## rutile germania, substitutional Tc impurity at the Ge site (Tc_Ge), charge +1, spin 1, about C2h symmetry, nucleus: Ge with 6 O at 1.87 to 1.95 Å, 3.48 Å from the atom with the most spin, mean of 2 alike
PBEsol on HSE06 geometries results
remark: the ground state is unsure; the isotropic part lacks core polarization
isotropic component of the germanium-73 hyperfine tensor: -3.69 MHz
⁷³Ge anisotropic hf coupling A_aniso (A∥ = A_iso + 2A_aniso): -0.22 MHz